First-principles data

[rVV10] NaAlP2Se3S3 in P1, no. 1 (remark: without LO-TO splitting): highest zone-center phonon = 506 cm-1
[SevenNet-0 (machine-learned potential)] Zr4RuRh in P4/mmm, no. 123 (remark: without LO-TO splitting): highest zone-center phonon = 167 cm-1
[HSE06] BaMgCu in P4/nmm, on the lattice of BaMgAu (remark: without LO-TO splitting): highest zone-center phonon = 236 cm-1
[PET-OMat-S (machine-learned potential)] WAg2Cu in P4/mmm, no. 123 (remark: without LO-TO splitting): highest zone-center phonon = 189 cm-1